Calculated properties

diamond cubic Si in Fd-3m, Ga on Si's site next to interstitial C, charge 0, spin 1/2, about C2v symmetry, nucleus: Si with 1 C at 1.82 Å and 3 Si at 2.33 to 2.46 Å, 1.82 Å from the atom with the most spin, mean of 2 alike; DD-PBE0 on HSE06 geometries (remark: the isotropic part lacks core polarization); ²⁹Si Fermi contact term: 26.2 MHz; anisotropic part b of the silicon-29 hyperfine interaction (where A∥ = a + 2b): -0.29 MHz